crystal  system  functional  remark  initial-state O 1s binding-energy shift (relative to its element's mean in the defect-free film) [eV]  initial-state O 1s binding-energy shift (relative to the same atom without the defect) [eV]
low-density amorphous structure of InGaZnO$_{4}$ at 5.24 grams per cubic centimetre  O atom (bonded to 2 In and 1 Zn; 2.28 Å from the defect) at interstitial H (charge +1; as a hydroxyl; nearest metals In at 2.6 Å, In at 2.7 Å, In at 2.7 Å, Zn at 2.7 Å and Zn at 3.6 Å)  r2SCAN  not checked against measurements; a learned potential made the glass; without the cell's charged background, about 0.2 eV higher per unit of positive charge; with the core hole its sign may differ  -0.20  0.35